{"formula": "a-In–Ga–Zn–O with cation ratio In:Ga:Zn = 1:1:4", "case": "In atom (bonded to 5 O at 2.06 to 2.24 Å), defect-free, quenched sample 5", "xc": "DFT (r2SCAN)", "remark": "such values missed their lab check, which had only other elements; a learned potential made the glass", "¹¹⁵In C_Q [MHz]": -194, "electric field gradient asymmetry parameter": 0.84}
{"formula": "2H-tungsten disulfide", "sg": "No. 194", "case": "substitutional tantalum impurity at the tungsten site paired with a hydrogen interstitial, 2H polytype, at the measured lattice, charge 0, C2v symmetry", "xc": "hybrid DFT (HSE06)", "interatomic distance d_H–W from the defect H, averaged over 2 adjacent W atoms [Å]": 1.833}
{"formula": "monoclinic ZrO2", "sg": "P21/c", "case": "Ca on Zr's site next to Ti on Zr's site, charge -1, spin 1/2, about C1 symmetry, nucleus: O with 3 Zr at 2.05 to 2.18 Å, 2.76 Å from the atom with the most spin", "xc": "r2SCAN on HSE06 geometries", "remark": "this charge is never the stable one; in a test radical the isotropic part was over 25% off the all-electron value", "¹⁷O isotropic hyperfine coupling constant [MHz]": -3.62, "electron–nuclear dipolar coupling constant T for ¹⁷O (A∥ = A_iso + 2T) [MHz]": -3.76}
{"formula": "monoclinic HfO2", "sg": "P21/c", "case": "S on O's site next to Ti on Hf's site, charge +4, at a 3-fold site of O, C1 symmetry, atom: the defect's S, with 2 O, 1 Ti and 2 Hf as neighbours", "xc": "DFT (r2SCAN)", "highest local vibrational mode (LVM) frequency with only this atom allowed to move [cm-1]": 576, "ν̃_E (intermediate-stiffness axis, all other atoms fixed) [cm-1]": 514, "Einstein wavenumber along the softest principal axis (all other atoms fixed) [cm-1]": 398}